Calculated properties

Within rev-vdW-DF2//r2SCAN+rVV10, the reaction HBr(g) → HBr(surface, split or whole) on initially bare amorphous InGaZnO4, after adsorbing 0.9 HBr per nm² (1.16 nm² cell) (remark: not checked against measurements; one patch of a glass that a learned potential made) is found to have a mean reaction energy (from zero up to this coverage) of -2.48 eV. Within HSE06//r2SCAN+rVV10, the reaction N(surface) + 3/2 Cl2(g) → 3 Cl(surface) + 1/2 N2(g) on initially bare GaN(10-10), after replacing 2.0 N per nm² by 3 Cl each (periodic surface cell, 0.99 nm² in area) (remark: not checked against measurements) is found to have a mean reaction energy (from zero up to this coverage) of -5.71 eV. Within rev-vdW-DF2//r2SCAN+rVV10, the reaction H(surface) + HCl(g) → Cl(surface) + H2(g) on (2×1)-reconstructed Si(100) with one H on every dimer atom after H→Cl exchange of 1.7 per nm² (periodic surface cell, 1.18 nm² in area) (remark: r2SCAN+rVV10 missed its lab check on metals) is found to have a mean reaction energy (from zero up to this coverage) of -0.85 eV and a mean reaction energy (from 0.8 per nm² up to this coverage) of -0.85 eV. Within rev-vdW-DF2//r2SCAN+rVV10, the reaction H(surface) + HBr(g) → Br(surface) + H2(g) on Si0.5Ge0.5(100)-(2×1), with one H on each dimer atom, after replacing 1.6 H per nm² by Br (1.23 nm² cell) (remark: r2SCAN+rVV10 missed its lab check on metals; one random arrangement of the alloy) is found to have a mean reaction energy (from zero up to this coverage) of -0.92 eV and a mean reaction energy (from 0.8 per nm² up to this coverage) of -0.93 eV.